As substituting for Si at the Σ3 (112)[1-10] symmetric tilt grain boundary in diamond-cubic Si, charge 0, one solute atom per 1.45 nm²; DD-PBE0 (remark: not checked against measurements; a carrier is delocalized, so it depends on the cell's size; its electronic state is unsure); min E_seg vs. substitutional solute in bulk Si (E_seg < 0: segregation favored) -0.12 eV
bare C54-TiSi2(001), Se atom (bonded to 2 H, and to Ti of the surface) of intact adsorbed H2Se, coverage 0.64 per nm²; PBEsol ΔSCF on r²SCAN+rVV10 geometries (remark: its lab check passed, but had no case like this; the thin slab distorts; the surface is metastable, as it has a lower form; its calibration, in a metal, may not carry over; at best metastable, as a reacted form is lower); BE(Se 3d5/2) relative to the Fermi edge with single-line experimental calibration 56.20 eV
amorphous Ga2O3, Ga atom (bonded to 5 O; 3.68 Å from the defect) at an O vacancy holding two H (charge 0; as two H on metals; the missing O was bonded to 3 Ga; nearest metals Ga at 1.8 Å, Ga at 1.9 Å, Ga at 2.0 Å, Ga at 2.8 Å and Ga at 3.2 Å); r2SCAN (remark: not checked against measurements; a learned potential made the glass; with the core hole its sign may differ); initial-state Ga 1s core-level binding energy shift relative to the Ga average in the defect-free film 0.15 eV; initial-state Ga 1s core-level binding energy shift relative to the same atom in the defect-free structure -0.05 eV
amorphous mixed oxide of indium, gallium and zinc in the atomic proportions 2:1:2, O atom (bonded to 2 In and 2 Ga; 2.90 Å from the defect) at an O vacancy holding two H (charge +2; as one H on metal and a hydroxyl; the missing O was bonded to 2 In and 1 Zn; nearest metals In at 1.8 Å, Zn at 2.5 Å, Zn at 2.7 Å, In at 2.8 Å and Zn at 3.2 Å); LAK on r²SCAN geometries (remark: such values missed their lab check; a learned potential made the glass; the structure isn't a minimum in HSE06; includes a lasting rearrangement of the glass); ¹⁷O quadrupole coupling constant (C_Q) 2.39 MHz
GaN(0001), with NH2 on three in four of the top Ga atoms and NH3 on the rest, after replacing 1.0 NH2 per nm² by Br, reaction NH2(surface) + 1/2 Br2(g) → Br(surface) + 1/2 N2(g) + H2(g), 1.05 nm² cell; RPBE//r²SCAN+rVV10 (remark: not checked against measurements; the polar slab has an unscreened field); mean energy of reaction for building up this coverage from zero -0.80 eV
a free-standing (011) film of 8 cation layers cut from monoclinic (P21/c) Hf0.5Zr0.5O2, Hf and Zr in alternate planes, with 3 × (O replaced by 2 F) on each face per 38 Å² cell; r²SCAN+rVV10 (remark: not checked against measurements; the k-mesh can miss a band edge); VBM depth below the mean vacuum level of the two faces 9.84 eV; EA (average of both surfaces) 5.19 eV
TiN(111)–monoclinic HfO2(001)–TiN(111) sandwich structure, Ti atom (bonded to 3 N at 2.00 to 2.14 Å and 3 O at 2.03 to 2.17 Å; bonded to the added O; in the electrode's outer plane) at interstitial O (0.9 Å outside the electrode's outer plane) in a stack; PBEsol ΔSCF on r²SCAN geometries (remark: atoms' shifts narrowly missed their lab check; one small model of the interface); Ti 2p3/2 CEBE (zero at E_F, scale calibrated to one measured line) 455.48 eV; Ti 2p core-level shift relative to the mean binding energy inside the defect-free electrode -0.16 eV; initial-state component of the Ti 2p binding-energy shift, referenced to the average peak position inside the electrode in the defect-free structure -0.03 eV; screening term of ΔBE(Ti 2p) vs. avg. BE inside the electrode without the defect -0.13 eV
pristine am-Al2O3 surface, surface Al atom (bonded to 5 O, and to O of the adsorbate; 0.9 Å below the adsorbate-free surface's top heavy atom) beside intact adsorbed acetylacetone (enol), coverage 0.90 per nm²; PBEsol ΔSCF on r²SCAN+rVV10 geometries (remark: one small patch, and a learned potential made the glass; at best metastable, as a reacted form is lower); ΔBE(Al 2p3/2) vs. the substrate peak 0.20 eV